Computed values

optPBE-vdW gives Ru₄Nb₃Ta [I4/mmm, #139] a volume of 16.1 Å³ per atom.